## [Ti(C2H5O2)(OH)3]⁰(aq), distorted trigonal bipyramidal, singlet, ligand bound by 1 alcohol O and 1 alcohol OH, protonated at coordinated alcohol O; ligand, in any protonation state: ethylene glycol
ωB97M-V/SMD//B3LYP-D4 with no outer waters results
intrinsic atomic orbital partial charge on titanium: 1.49 e
intrinsic atomic orbital charge on the ethylene glycol ligand: -0.27 e
mean q_IAO per OH ligand: -0.41 e
net atomic charge of the most positive H from IAO population analysis: 0.424 e